When atomic Cl adsorbed on Al/Ni-terminated NiAl(110) precovered with 7.5 Cl per nm² (A = 0.94 nm²) is calculated with rev-vdW-DF2, the shortest adsorbate-to-substrate Cl–Ni bond distance is 2.37 Å and the shortest adsorbate-to-substrate Cl–Al bond distance is 2.49 Å.